Cd₃AsBrCl₂ [Pm] by r2SCAN+rVV10 → ΔE(VB1–VB2) 0.50 eV